Calculated properties

The reaction B-O-H* + InMe3 → B-O-InMe2* + CH4 (next cycle's ligand exchange; following O-H* + BCl3 → O-BCl2* + HCl and then O-BCl2* + H2O → O-BCl(OH)* + HCl and then O-BCl(OH)* + H2O → O-B(OH)2* + HCl; the grafted B is bonded to one O of the surface) on α-cristobalite SiO2(101) with 4.9 single silanols per nm² (1.63 nm² cell) was studied in transition-state theory on HSE06-D3(BJ)//r2SCAN+rVV10 (remark: r2SCAN+rVV10 missed its lab check on barriers), where its log10 of the rate constant of crossing the barrier in s⁻¹ (from the adsorbed state, 300 °C) equals 7.1 and its log10 of the rate constant of crossing the barrier in s⁻¹ (from the adsorbed state, 400 °C) equals 7.9.